First-principles data

HSE06 hybrid DFT predicts that CsGeIO6 (P312, #149) has a calculated direct band gap of 4.85 eV, a calculated fundamental gap including spin–orbit effects of 4.67 eV, a ρ of 4.70 g/cm³ and a ΔE vs. competing phases of 24 meV/atom. r2SCAN meta-GGA predicts that ZnTi3N2 (P63/mmc, #194) has a surface energy γ of the lowest-energy face in its most stable termination at the nitrogen-rich limit of 1.71 J/m^2 and a work function of the most stable termination of the lowest-energy surface in the N-rich limit of 3.34 eV. r2SCAN meta-GGA gives the (170) surface plane of TiWB (Cmcm, #63) a γ_surf of 3.32 J/m^2. r2SCAN meta-GGA gives a neutral missing nitrogen atom in Ca4N2S (Pnma, #62) a net moment change per monovacancy (ΔM_vac) of 1 Bohr magnetons.